{"formula": "Be4SiGe3P2Sb2As4", "sg": "P1", "xc": "B1WC", "remark": "doubtful: it includes the strain energy of another functional's geometry", "ΔH_mix relative to Be2Ge2PSbAs2 (P1) and Be2Si2PSbAs2 (P1) [meV atom⁻¹]": 0.164}
{"formula": "Be2SiGePSbAs2", "sg": "#1", "xc": "rSCAN", "remark": "doubtful: it includes the strain energy of another functional's geometry", "ΔH_mix relative to Be2Ge2PSbAs2 (P1) and Be2Si2PSbAs2 (P1) [meV atom⁻¹]": -1.754}